First-principles data

Na3Nd2DyTe6 in C2/m / r2SCAN+rVV10 / mean Bader charge (Na) 0.86 e / mean Bader charge (Nd) 1.77 e / mean Bader charge (Dy) 1.79 e / mean Bader charge (Te) -1.32 e
BCLa2 in C2/m / r2SCAN+rVV10 / mean Bader charge (La) 1.13 e / mean Bader charge (B) 0.00 e / mean Bader charge (C) -2.25 e
hcp Kr / r2SCAN+rVV10 / mean Bader charge (Kr) 0.00 e
Fe2MnSc2 in Pmmn / r2SCAN / mean Bader charge (Sc) 1.44 e / mean Bader charge (Mn) -0.48 e / mean Bader charge (Fe) -1.20 e
AlB6Nb2 in P6/mmm / r2SCAN / mean Bader charge (Nb) 1.36 e / mean Bader charge (Al) 2.35 e / mean Bader charge (B) -0.84 e
Ni4PdPt5 in Pmmm / r2SCAN / mean Bader charge (Ni) 0.45 e / mean Bader charge (Pd) 0.08 e / mean Bader charge (Pt) -0.38 e
WAl2 in Cmcm / r2SCAN / mean Bader charge (W) -2.92 e / mean Bader charge (Al) 1.46 e
Mg8Pd2Ag in Cm / r2SCAN / mean Bader charge (Mg) 1.42 e / mean Bader charge (Pd) -4.01 e / mean Bader charge (Ag) -3.31 e